[HSE06] tetragonal KHI₂ (I4/mcm), (001) in-plane biaxial strain of +1.5% (remark: without LO-TO splitting): highest-frequency Γ mode without LO–TO splitting = 674 cm⁻¹
[HSE06] Lu2RuNi3 (R-3m), -3.6% biaxial strain in the (10-10) plane, other dimensions held (remark: without LO-TO splitting): highest-frequency Γ mode without LO–TO splitting = 333 cm⁻¹
[PBEsol] tetragonal InZnBa₂ (P4/mmm) (remark: without LO-TO splitting): highest-frequency Γ mode without LO–TO splitting = 104 cm⁻¹
[r2SCAN] tetragonal Cu₅Ag (P4/mmm), uniaxially strained by -1.5% along [110] (remark: doubtful: the k-mesh, or the interpolation on it, may be too coarse; without LO-TO splitting): highest-frequency Γ mode without LO–TO splitting = 244 cm⁻¹
[r2SCAN] YInSe2 (R-3m) (remark: without LO-TO splitting): highest-frequency Γ mode without LO–TO splitting = 201 cm⁻¹
[vdW-DF2] tetragonal ZnAgNi₂ (P4/mmm), pressurized to 6 GPa (remark: without LO-TO splitting): highest-frequency Γ mode without LO–TO splitting = 239 cm⁻¹
[PBEsol] vacancy-ordered double perovskite cesium hafnium bromide (Fm3̄m) (remark: without LO-TO splitting): highest-frequency Γ mode without LO–TO splitting = 199 cm⁻¹
[AM05] cubic Sn₄BN₃ (Pm3̄m) (remark: without LO-TO splitting): highest-frequency Γ mode without LO–TO splitting = 530 cm⁻¹
[MACE-MPA-0 (machine-learned potential)] LiBaScAs2 (I-4m2) (remark: without LO-TO splitting): highest-frequency Γ mode without LO–TO splitting = 343 cm⁻¹
[PBEsol] orthorhombic PbY (Cmcm) (remark: without LO-TO splitting): highest-frequency Γ mode without LO–TO splitting = 155 cm⁻¹
[PBEsol] tetragonal ordered AlP₀.₇₅As₀.₂₅ (P4̄m2), uniaxially strained by +1.6% along [100] (remark: without LO-TO splitting): highest-frequency Γ mode without LO–TO splitting = 451 cm⁻¹
[HSE06] tetragonal InCu₂Mg₃ (P4/mmm), (001) in-plane biaxial strain of -1.5% (remark: doubtful: this method may have relaxed the cell to another structure than the given one; without LO-TO splitting): highest-frequency Γ mode without LO–TO splitting = 250 cm⁻¹